Simulation summary

TaAu (110) (P4/mmm), 12.2 Å slab by r2SCAN+D3(BJ) → surface energy σ 2.54 J/m2
VNbO4 (110) (C2/c), 8.8 Å slab by r2SCAN → surface energy σ 1.23 J/m2